Simulation summary

At the PBEsol level, neutral V_Ag in intermetallic Y5Pd2Ag [Fmmm] (supercell of 32 atoms) shows a density of electronic states g(E) within roughly 0.4 eV on either side of the Fermi level of 1.105 states/eV per atom.

According to PBEsol, Br_S in a sheet of HfSTe (8.33% Br-doped) has a density of electronic states g(E) within roughly 0.4 eV on either side of the Fermi level of 0.245 states/eV per atom.

At the PBEsol level, As_Ge (4-fold site) in La2Au4GaGe3 (lanthanum gold gallium germanide) [C222] (1 out of 9) shows a density of electronic states g(E) within roughly 0.4 eV on either side of the Fermi level of 0.363 states/eV per atom.

At the HSE06 level, neutral Au_i in intermetallic AuSn3 [C2] (supercell of 32 atoms) shows a density of electronic states g(E) within roughly 0.4 eV on either side of the Fermi level of 0.362 states/eV per atom.

According to r²SCAN+SOC, Ta substituting for Yb in YbRhIn5 [P4/mmm] (1 in 4) (remark: doubtful) has a density of electronic states g(E) within roughly 0.4 eV on either side of the Fermi level of 0.980 states/eV per atom.

At the PBEsol level, TiNbSi (titanium niobium silicide) [Ima2] shows a density of electronic states g(E) within roughly 0.4 eV on either side of the Fermi level of 0.646 states/eV per atom and a ΔH_mix relative to Ti2Si (I4/mcm) and Nb2Si (I4/mcm) of -25.45 meV/atom.

According to mTASK, In_Pt (next to 6 Se) in ordered SnPtS1.5Se2.5 [P3m1] (1 out of 6) has a density of electronic states g(E) within roughly 0.4 eV on either side of the Fermi level of 0.150 states/eV per atom.

At the HSE06 level, ordered Sn0.5Ge0.5 [Cm] shows a density of electronic states g(E) within roughly 0.4 eV on either side of the Fermi level of 0.043 states/eV per atom.

At the MS-B86bl level, neutral V_Pd (site 1 of 2) in HfPtPd2Te8 (hafnium platinum palladium telluride) [P3m1] (supercell of 36 atoms) shows a density of electronic states g(E) within roughly 0.4 eV on either side of the Fermi level of 0.418 states/eV per atom.

At the HSE06 level, intermetallic Mn6Al11Tl [P-1] (large pair separation) (remark: not the ground state) shows a density of electronic states g(E) within roughly 0.4 eV on either side of the Fermi level of 0.402 states/eV per atom, a spin polarization P close to the Fermi level of -23.73 %, a total magnetization of the cell of 38.02 μ_B and a largest single-site spin moment (m_max) of 3.724 μ_B.

According to HISS, Al_Ge in CaLaPd4Ge2 (calcium lanthanum palladium germanide) [P-6m2] (1 out of 8) has a density of electronic states g(E) within roughly 0.4 eV on either side of the Fermi level of 0.434 states/eV per atom.

According to MS-PBEl, intermetallic SrIr4Zn8 [C2/m] has a density of electronic states g(E) within roughly 0.4 eV on either side of the Fermi level of 0.410 states/eV per atom.

According to r2SCAN, Ta4FeZn [P4/mcc] has a density of electronic states g(E) within roughly 0.4 eV on either side of the Fermi level of 0.981 states/eV per atom.

At the r2SCAN level, intermetallic ZrTiCu [Cm] shows a density of electronic states g(E) within roughly 0.4 eV on either side of the Fermi level of 0.711 states/eV per atom.

According to HISS, Ti3TaC2 (titanium tantalum carbide) [P63/mmc] has a density of electronic states g(E) within roughly 0.4 eV on either side of the Fermi level of 0.438 states/eV per atom.

According to HSE06, Pd_Cu in intermetallic TiIr2Cu [P4/mmm] (1 out of 8) has a density of electronic states g(E) within roughly 0.4 eV on either side of the Fermi level of 0.594 states/eV per atom.